Computed values

| Compound | Space group | System | Theory | Result | measured |
|---|---|---|---|---|---|
| B20-type MnGe | - | under an applied pressure of 5 GPa | r²SCAN | lowest Γ-point phonon frequency excluding acoustic modes (imaginary reported as negative) 127.6 cm⁻¹ | - |
| monoclinic AlNbO₄ | - | under biaxial strain of +1% in the (001) plane | revPBE0 | computed energy gap 5.88 eV | - |
| K2CdPbO4 | I-42m | - | GGA-PBEsol | computed energy gap 0.98 eV | - |
| Sn3SSe2 | C2/c | - | CAM-B3LYP | volume per atom 28.6 Å^3/atom | - |
| rhombohedral Bi2Te3 | R-3m | +1.5% uniaxial strain along [11-20] | RS-DDH | computed energy gap 0.57 eV | unstrained Bi2Te3 (tellurobismuthite, R-3m): band gap = 0.15 eV |
| yttrium hafnium nitride (YHf₂N₃) | P3̄m1, No. 164 | +2% [0001] uniaxial strain, lateral dimensions fixed | r²SCAN | average nearest-neighbor distance 2.291 angstrom; minimum first-shell distance around Hf 2.248 angstrom; maximum first-shell bond length around hafnium 2.311 angstrom | - |
| Co-Pt-Al compound CoPt₃Al₄ | R3, No. 146 | under an applied pressure of 6 GPa | HSE | computed energy gap 0.00 eV | - |
| VOCl₂Br | C2/m, No. 12 | - | rVV10 | volume per atom 21.4 Å^3/atom | - |